Relaxed structures from a DFT study of the etch step (*O)(*Si)(*SiCl)SiCl + Cl(g) → (*Si)(*SiCl)SiCl2 + *O• (Cl• breaking the Si-O back bond, from the Si side; O inserted in one of its back bonds) on Si(100)-(2×1), with one Cl on each dimer atom

They can include metastable forms, forms that only their symmetry keeps from distorting, and reference structures, such as a clean host or a free molecule. Many lattices were held, and may come from another functional. Learned potentials proposed many of the starting structures, and made any amorphous part.

A slab (9 Cl, 16 H, 1 O and 56 Si atoms, net moment 1 μB), relaxed in r2SCAN+rVV10 with the first 32 atoms held:
82
Lattice="10.8715 0 0 0 10.8715 0 0 0 27.5" pbc="T T F"
H 0.805 0.805 6.004
H 6.24 0.804 6
H 1.913 1.913 6.004
H 7.35 1.914 6
H 3.523 3.523 6.004
H 8.958 3.522 6
H 4.63 4.63 6.004
H 10.068 4.632 6
H 0.804 6.24 6
H 6.241 6.241 6.004
H 1.914 7.35 6
H 7.348 7.348 6.004
H 3.522 8.958 6
H 8.959 8.959 6.004
H 4.632 10.068 6
H 10.066 10.066 6.004
Si 0 0 6.927
Si 5.436 0 6.927
Si 2.718 2.718 6.927
Si 8.154 2.718 6.927
Si 0 5.436 6.927
Si 5.436 5.436 6.927
Si 2.718 8.154 6.927
Si 8.154 8.154 6.927
Si 4.077 1.359 8.286
Si 9.513 1.359 8.286
Si 1.359 4.077 8.286
Si 6.795 4.077 8.286
Si 4.077 6.795 8.286
Si 9.513 6.795 8.286
Si 1.359 9.513 8.286
Si 6.795 9.513 8.286
Si 8.119 0.028 9.635
Si 10.864 2.729 9.636
Si 2.703 5.445 9.642
Si 8.164 5.415 9.63
Si 0.037 8.117 9.638
Si 5.407 8.19 9.642
Si 5.449 2.707 9.65
Si 2.739 10.856 9.655
Si 1.377 1.378 10.95
Si 6.79 6.803 10.905
Si 9.514 9.509 10.874
Si 4.073 4.081 10.952
Si 9.492 4.053 11.031
Si 6.78 1.365 11.078
Si 1.37 6.763 11.079
Si 4.082 9.527 11.099
Si 8.16 8.167 12.201
Si 10.859 10.857 12.198
Si 2.724 2.746 12.318
Si 5.44 5.453 12.255
Si 10.831 5.39 12.423
Si 5.428 0.044 12.517
Si 8.161 2.701 12.465
Si 2.74 8.123 12.47
Si 1.277 9.543 13.636
Si 9.552 1.227 13.701
Si 1.255 3.918 13.74
Si 6.794 4.197 13.665
Si 9.442 6.841 13.65
Si 6.913 9.488 13.686
Si 3.988 1.451 13.827
Si 4.25 6.804 13.756
Si 2.172 0.391 14.928
O 2.008 4.824 14.892
Si 7.679 5.967 14.928
Si 6.048 7.736 14.919
Si 10.402 8.589 14.87
Si 8.712 10.302 14.931
Si 0.431 2.09 14.959
Si 3.537 5.214 15.309
Si 4.641 3.05 15.491
Cl 6.497 2.613 16.313
Cl 2.64 10.359 16.719
Cl 10.721 2.687 16.838
Cl 0.049 7.993 16.765
Cl 5.706 8.383 16.838
Cl 8.215 5.556 16.866
Cl 8.377 10.715 16.916
Cl 3.406 2.601 17.122
Cl 3.425 5.993 17.188

A slab (9 Cl, 16 H, 1 O and 56 Si atoms, net moment 1 μB), relaxed in r2SCAN+rVV10 with the first 32 atoms held:
82
Lattice="10.8715 0 0 0 10.8715 0 0 0 25" pbc="T T F"
H 0.805 0.805 6.004
H 6.24 0.804 6
H 1.913 1.913 6.004
H 7.35 1.914 6
H 3.523 3.523 6.004
H 8.958 3.522 6
H 4.63 4.63 6.004
H 10.068 4.632 6
H 0.804 6.24 6
H 6.241 6.241 6.004
H 1.914 7.35 6
H 7.348 7.348 6.004
H 3.522 8.958 6
H 8.959 8.959 6.004
H 4.632 10.068 6
H 10.066 10.066 6.004
Si 0 0 6.927
Si 5.436 0 6.927
Si 2.718 2.718 6.927
Si 8.154 2.718 6.927
Si 0 5.436 6.927
Si 5.436 5.436 6.927
Si 2.718 8.154 6.927
Si 8.154 8.154 6.927
Si 4.077 1.359 8.286
Si 9.513 1.359 8.286
Si 1.359 4.077 8.286
Si 6.795 4.077 8.286
Si 4.077 6.795 8.286
Si 9.513 6.795 8.286
Si 1.359 9.513 8.286
Si 6.795 9.513 8.286
Si 8.13 0.023 9.642
Si 5.45 2.705 9.646
Si 10.855 2.734 9.636
Si 8.164 5.417 9.633
Si 2.7 5.456 9.643
Si 0.034 8.123 9.64
Si 5.415 8.176 9.645
Si 2.739 10.851 9.654
Si 1.371 1.379 10.938
Si 4.085 4.097 10.938
Si 6.799 6.799 10.925
Si 9.526 9.511 10.901
Si 9.489 4.059 11.041
Si 6.781 1.36 11.071
Si 1.365 6.78 11.083
Si 4.076 9.504 11.089
Si 8.17 8.165 12.231
Si 0.011 10.86 12.229
Si 2.717 2.763 12.273
Si 5.454 5.446 12.268
Si 10.827 5.417 12.428
Si 5.422 0.016 12.483
Si 8.153 2.704 12.461
Si 2.737 8.122 12.498
Si 9.531 1.226 13.698
Si 4 1.457 13.743
Si 1.247 3.927 13.708
Si 6.766 4.145 13.722
Si 9.452 6.852 13.703
Si 6.885 9.47 13.697
Si 1.319 9.574 13.703
Si 4.223 6.762 13.777
Si 2.198 0.5 14.943
Si 0.409 2.12 14.925
O 1.992 4.773 14.912
Si 7.669 5.953 14.947
Si 6.012 7.711 14.93
Si 10.399 8.637 14.906
Si 8.668 10.321 14.942
Si 5.03 3.185 14.985
Si 3.554 5.072 15.276
Cl 5.682 2.484 16.805
Cl 10.848 2.741 16.827
Cl 0.129 8.169 16.828
Cl 5.575 8.353 16.832
Cl 2.69 0.021 16.878
Cl 8.15 5.476 16.878
Cl 8.283 10.805 16.898
Cl 3.637 5.556 17.244
Cl 0.23 5.984 18.737

A slab (9 Cl, 16 H, 1 O and 56 Si atoms, net moment 1 μB), relaxed in r2SCAN+rVV10 with the first 32 atoms held:
82
Lattice="10.8715 0 0 0 10.8715 0 0 0 25" pbc="T T F"
H 0.805 0.805 6.004
H 6.24 0.804 6
H 1.913 1.913 6.004
H 7.35 1.914 6
H 3.523 3.523 6.004
H 8.958 3.522 6
H 4.63 4.63 6.004
H 10.068 4.632 6
H 0.804 6.24 6
H 6.241 6.241 6.004
H 1.914 7.35 6
H 7.348 7.348 6.004
H 3.522 8.958 6
H 8.959 8.959 6.004
H 4.632 10.068 6
H 10.066 10.066 6.004
Si 0 0 6.927
Si 5.436 0 6.927
Si 2.718 2.718 6.927
Si 8.154 2.718 6.927
Si 0 5.436 6.927
Si 5.436 5.436 6.927
Si 2.718 8.154 6.927
Si 8.154 8.154 6.927
Si 4.077 1.359 8.286
Si 9.513 1.359 8.286
Si 1.359 4.077 8.286
Si 6.795 4.077 8.286
Si 4.077 6.795 8.286
Si 9.513 6.795 8.286
Si 1.359 9.513 8.286
Si 6.795 9.513 8.286
Si 8.122 0.026 9.64
Si 5.446 2.707 9.646
Si 10.857 2.736 9.642
Si 8.182 5.408 9.648
Si 2.695 5.452 9.646
Si 0.031 8.117 9.632
Si 5.42 8.168 9.636
Si 2.735 10.866 9.638
Si 1.365 1.375 10.94
Si 4.065 4.079 10.946
Si 6.784 6.779 10.924
Si 9.51 9.495 10.881
Si 4.089 9.527 11.043
Si 6.78 1.372 11.075
Si 9.525 4.062 11.082
Si 1.358 6.781 11.083
Si 8.164 8.142 12.212
Si 10.853 10.856 12.195
Si 2.722 2.731 12.3
Si 5.406 5.447 12.276
Si 2.723 8.185 12.422
Si 8.14 2.723 12.474
Si 0.014 5.405 12.5
Si 5.43 10.87 12.468
Si 9.535 1.228 13.674
Si 6.722 4.164 13.733
Si 9.427 6.827 13.696
Si 4.204 6.878 13.667
Si 6.906 9.467 13.68
Si 1.287 9.578 13.657
Si 3.992 1.388 13.757
Si 1.367 3.937 13.805
Si 0.381 2.135 14.938
Si 5.97 7.741 14.921
Si 10.415 8.586 14.864
Si 8.722 10.29 14.934
Si 2.16 0.453 14.96
Si 5.167 2.983 15.03
O 2.305 4.689 14.965
Si 7.619 5.974 14.955
Si 3.452 4.241 16.042
Cl 6.182 2.048 16.561
Cl 10.411 2.731 16.723
Cl 0.1 7.986 16.753
Cl 5.637 8.563 16.781
Cl 2.643 10.571 16.812
Cl 8.048 5.521 16.914
Cl 8.483 10.612 16.95
Cl 4.011 5.885 17.086
Cl 2.728 2.979 17.47

A slab (9 Cl, 16 H, 1 O and 56 Si atoms, net moment 1 μB), relaxed in r2SCAN+rVV10 with the first 32 atoms held:
82
Lattice="10.8715 0 0 0 10.8715 0 0 0 27.5" pbc="T T F"
H 0.805 0.805 6.004
H 6.24 0.804 6
H 1.913 1.913 6.004
H 7.35 1.914 6
H 3.523 3.523 6.004
H 8.958 3.522 6
H 4.63 4.63 6.004
H 10.068 4.632 6
H 0.804 6.24 6
H 6.241 6.241 6.004
H 1.914 7.35 6
H 7.348 7.348 6.004
H 3.522 8.958 6
H 8.959 8.959 6.004
H 4.632 10.068 6
H 10.066 10.066 6.004
Si 0 0 6.927
Si 5.436 0 6.927
Si 2.718 2.718 6.927
Si 8.154 2.718 6.927
Si 0 5.436 6.927
Si 5.436 5.436 6.927
Si 2.718 8.154 6.927
Si 8.154 8.154 6.927
Si 4.077 1.359 8.286
Si 9.513 1.359 8.286
Si 1.359 4.077 8.286
Si 6.795 4.077 8.286
Si 4.077 6.795 8.286
Si 9.513 6.795 8.286
Si 1.359 9.513 8.286
Si 6.795 9.513 8.286
Si 8.13 0.023 9.639
Si 5.474 2.676 9.633
Si 10.859 2.734 9.634
Si 2.691 5.465 9.638
Si 0.001 8.151 9.631
Si 5.417 8.17 9.641
Si 8.171 5.413 9.654
Si 2.742 10.852 9.656
Si 1.36 1.372 10.939
Si 4.089 4.062 10.878
Si 6.778 6.79 10.942
Si 9.497 9.523 10.932
Si 1.337 6.823 11.044
Si 6.802 1.341 11.089
Si 9.524 4.054 11.064
Si 4.098 9.51 11.081
Si 10.868 0.011 12.246
Si 2.737 2.754 12.239
Si 5.418 5.388 12.245
Si 8.116 8.177 12.249
Si 10.864 5.45 12.431
Si 2.715 8.153 12.447
Si 8.188 2.686 12.469
Si 5.451 10.854 12.506
Si 4 1.439 13.711
Si 6.757 4.106 13.696
Si 1.612 4.247 13.669
Si 3.914 6.506 13.663
Si 9.419 6.851 13.665
Si 1.321 9.603 13.698
Si 9.633 1.312 13.765
Si 6.807 9.375 13.807
O 2.792 5.349 14.179
Si 2.207 0.558 14.939
Si 0.591 2.375 14.934
Si 7.634 5.921 14.906
Si 10.44 8.583 14.86
Si 5.758 7.477 14.956
Si 8.734 10.274 14.991
Si 5.279 2.89 15.059
Cl 6.433 1.639 16.233
Si 4.465 4.542 16.599
Cl 0.22 7.963 16.716
Cl 10.715 2.645 16.838
Cl 8.297 5.469 16.8
Cl 2.737 0.106 16.878
Cl 5.364 8.086 16.891
Cl 8.562 10.419 17.043
Cl 2.488 4.553 17.134
Cl 5.47 4.283 18.359
